Simulation summary

At the r2SCAN level, TiSnHf<sub>2</sub>O<sub>8</sub> in Cmm2, #35 shows a cell length a of 6.726 Å, a b-axis length of 6.744 Å, a c-axis lattice parameter of 6.299 Å, a D<sub>calc</sub> of 7.573 g/cm³ and an average nearest-neighbor distance of 2.014 Å.
According to r2SCAN, SnInCu<sub>2</sub>Pd<sub>4</sub> in Cmmm, #65 has an avg. distance from Sn to its 12 NNs of 2.788 Å.
According to LDA, ZrCa<sub>2</sub>O<sub>4</sub> in Pbam, #55 (remark: doubtful: it includes the strain energy of another functional's geometry) has a formation energy per atom of -3.65 eV per atom.
At the HSE06 level, V<sub>3</sub>WN<sub>4</sub> in Pmm2, #25 (remark: doubtful: it includes the strain energy of another functional's geometry) shows a formation energy per atom of -1.07 eV per atom.